Calculated properties

With RPBE on rescaled PBEsol geometries, we obtain for the (111) face of Co (space group Fm-3m) (non-reconstructed) (remark: not checked against measurements) a workfunction of 4.81 eV. When Co (fcc, Fm-3m) is measured, the work function is 5 eV.

Calculations on cleavage fracture on a (111) plane decorated with Pt_Rh substitutional defects in Rh (space group Fm-3m) (4.0 Pt atoms/nm² (1 per 4 primitive surface cells), charge-neutral supercell, cleaved between atomic layers 2.19 Å apart, Pt on the relaxed cleavage surface) with r2SCAN meta-GGA (remark: r2SCAN probably overstates the clean faces' magnetism) yield a workfunction (of the face with Pt) of 5.25 eV.